DFT results

* C_i at an asymmetric Σ27 GB in bcc Mo ((1 -4 1)/(-11 -4 5), 35.4°), MLFF-screened site, rank 57 out of 67 counting from the most stable, areal solute concentration 0.79 atoms/nm²: PBEsol (remark: not checked against measurements) segregation energy from its most stable site in bulk Mo (negative if bound) -0.40 eV